DFT results

crystal	symmetry	case	theory	remark	result	observed
CsRbAgF4	Cmcm, no. 63	-	DFT (r2SCAN)	-	Ag atomic magnetic moment μ(Ag) 0.56 Bohr magnetons	-
C12H11BrN2O	P-1, no. 2	-	hybrid DFT (HSE06)	-	calculated bandgap 2.92 eV	-
AlSiP	P3m1, no. 156	-	DFT (r2SCAN)	-	in-plane (ab) electron effective mass 0.37 m₀; electron effective mass along the c axis 0.34 m₀	-
Cs2AgTaS4	Fddd, no. 70	-	hybrid DFT (HSE06)	-	calculated Eg (direct) 3.64 eV; calculated band gap with SOC 3.47 eV; calculated Eg^dir (with SOC) 3.62 eV	-
Ba6Ge2NF	P2_1/c, no. 14	-	r2SCAN+rVV10	-	stiffness matrix element C44 21.2 GPa; stiffness matrix element C55 18.3 GPa; stiffness matrix element C66 21.0 GPa; stiffness matrix element C15 1.0 GPa; stiffness matrix element C25 0.5 GPa; stiffness matrix element C35 -2.8 GPa	-
AgCd2(PO4)2	P-1, no. 2	-	DFT (r2SCAN)	-	DOS effective mass md* of the conduction band 16 m₀; Nc at room temperature 1.6e+21 cm^-3; gap to the next-higher conduction band in the same spin channel 1.95 eV; hole eff. mass 4.8 m₀; mdh* 9.2 m₀; effective density of states in the valence band at room temperature 7e+20 cm^-3	-
Hf5Ru4Zn	P4/mmm, no. 123	recoil-free γ-ray resonance absorption by ruthenium-99	DFT (r2SCAN)	-	average Mössbauer isomer shift (IS) referenced to ruthenium metal -0.07 mm/s	-
Hf4IrGa3	Pmm2	-	DFT (r2SCAN)	-	plasma frequency 3.50 eV; r.m.s. Fermi speed 4.31 ×10⁵ m/s; product of resistivity and mean free path 18.1 ×10⁻¹⁶ Ω m²; smallest principal plasma frequency 2.21 eV; ωp,max 4.05 eV; resistivity–mean free path product along the best axis 14.0 ×10⁻¹⁶ Ω m²	-
LiCa2LaTe4	P2/m, no. 10	-	r2SCAN+rVV10	-	DOS effective mass md* of the conduction band 0.68 m₀; Nc at room temperature 1.4e+19 cm^-3; energy distance from the lowest conduction band to the next 1.36 eV; hole eff. mass 0.75 m₀; mdh* 0.92 m₀; effective density of states in the valence band at room temperature 2.2e+19 cm^-3	-
MgZr3Co4	R-3m, no. 166	-	DFT (r2SCAN)	-	dNN(Zr–Co) 2.66 Å; dNN(Mg–Co) 2.76 Å	-
Sc2Pd6B	R-3m, no. 166	-	DFT (r2SCAN)	-	Vzz(Sc) -0.45 ×10²¹ V/m²; Sc-site field-gradient asymmetry parameter 0.00; Sc NQCC (absolute value) 2.39 MHz; highest nuclear quadrupole resonance frequency of scandium 0.512 MHz; Vzz(Pd) -5.81 ×10²¹ V/m²; Pd-site field-gradient asymmetry parameter 0.86	-
marcasite iron ditelluride	-	-	r2SCAN+SOC	-	r²SCAN bandgap including SOC 0.40 eV	band gap 0.92 eV (marcasite, polycrystal, thermal gap, from data above 600 K)
LaCo5	Imma, no. 74	-	DFT (r2SCAN)	-	Vzz(La) 10.8 ×10²¹ V/m²; La-site field-gradient asymmetry parameter 0.13; La NQCC (absolute value) 53.7 MHz; highest nuclear quadrupole resonance frequency of lanthanum 11.5 MHz	-
K2SeS5	P1, no. 1	-	r2SCAN+rVV10 shifted to the HSE06 gap	-	refractive index at 589 nm for light polarized at 42° to b 2.26; refractive index (589 nm, 27° from c) 2.55; refractive index at 589 nm for light polarized at 63° to b 2.80	-
La2RhCuGe4	Amm2, no. 38	-	DFT (r2SCAN)	metallic, and in good metals electrons carry most of the heat	K/μ 2.14; longitudinal wave velocity 4.58 km s⁻¹; vt 2.46 km s⁻¹; Debye-averaged speed of sound 2.74 km s⁻¹; characteristic Debye temperature Θ 299 K; minimum lattice contribution to the thermal conductivity 0.71 W m⁻¹ K⁻¹	-
Mo3S3Br	R-3, no. 148	-	DFT (r2SCAN)	-	DOS(EF) 0.63 per eV per atom	-
thallium(I) sulfide (Tl2S)	P31m, no. 157	-	r2SCAN+rVV10	-	pressure coefficient of the band gap dE_g/dP -52.3 meV/GPa; calculated ∂Eg/∂(ln V) 1.16 eV; calculated V(∂Eg^dir/∂V) 0.45 eV; bulk modulus (K) 22.2 GPa	-
Hf2AuSb3	P-4m2, no. 115	-	DFT (r2SCAN)	-	ρλ product along the least favorable axis 34.2 ×10⁻¹⁶ Ω m²	-
CaGaGe3	P2_1/m, no. 11	-	DFT (r2SCAN)	-	shear modulus μ 39.7 GPa; Young's modulus E 96.7 GPa; transverse contraction ratio 0.22; mass per unit volume 4.81 g/cm^3; bulk modulus (K) 55.9 GPa; universal anisotropy index A^U 0.37	-
Y6Rh5Pd	Cmmm, no. 65	-	DFT (r2SCAN)	-	dNN(Y–Rh) 2.95 Å; dNN(Y–Pd) 2.98 Å	-
TlSrInTe3	Cmcm	-	r2SCAN+rVV10	-	distance to the convex hull 66 meV atom⁻¹; cohesive energy per atom 3.34 eV per atom; mass per unit volume 6.04 g/cm^3; spin-orbit-corrected formation energy per atom -0.904 eV per atom	-
AgNpBr6	C2/m, no. 12	-	r2SCAN+rVV10	-	hole effective mass mh* at 4° to the [101] axis 0.88 m₀; hole effective mass along the b axis 2.4 m₀; hole effective mass mh* at 4° to the [10−1] axis 4.8 m₀	-
LaRuRh2Ga4	R-3m	99Ru Mössbauer spectrum	DFT (r2SCAN)	-	ruthenium isomer shift referenced to metallic ruthenium -0.66 mm/s; Ru quadrupole coupling constant -0.23 mm/s; Vzz(Ru) -3.00 ×10²¹ V/m²; Ru-site field-gradient asymmetry parameter 0.00	-
Sc3Cu4Sn2Si2	Immm, no. 71	-	DFT (r2SCAN)	-	occupation n_5p per Sn atom 3.3; DOS-weighted average of E − EF over occupied Sn 5p states -2.89 eV; occupation n_3p per Si atom 3.5; DOS-weighted average of E − EF over occupied Si 3p states -3.40 eV	-
Ca4Zn2Ga	R-3m, no. 166	-	DFT (r2SCAN)	-	shear modulus μ 17.6 GPa; Young's modulus E 44.0 GPa; transverse contraction ratio 0.25; mass per unit volume 3.08 g/cm^3; bulk modulus (K) 29.1 GPa; universal anisotropy index A^U 0.14	-
K2Cd(TeO3)2	R-3m, no. 166	-	hybrid DFT (HSE06)	-	calculated bandgap 4.82 eV	-
RbAg2HfCl8	P-1, no. 2	-	r2SCAN+rVV10	-	dNN(Hf–Cl) 2.44 Å; dNN(Ag–Cl) 2.45 Å; dNN(Rb–Cl) 3.26 Å	-
C3H5N2O4PZn	P2_1/c, no. 14	-	r2SCAN+rVV10	-	conduction-band effective mass 3.40 m₀	-
KYCuBr5	C2/c, no. 15	-	r2SCAN+rVV10	-	Vzz(K) 1.98 ×10²¹ V/m²; K-site field-gradient asymmetry parameter 0.43; K NQCC (absolute value) 2.88 MHz; highest nuclear quadrupole resonance frequency of potassium 1.48 MHz; Vzz(Y) 2.18 ×10²¹ V/m²; Y-site field-gradient asymmetry parameter 0.91	-
Y2AgO2	I4/mmm, no. 139	-	DFT (r2SCAN)	-	dNN(Y–O) 2.23 Å; dNN(Ag–Y) 3.35 Å	-
LaZr4Zn5	P4/mmm, no. 123	-	DFT (r2SCAN)	-	ΔEf -0.29 eV per atom	-
Sc4PS3	Pm-3m	-	DFT (r2SCAN)	-	bulk modulus 107 GPa	-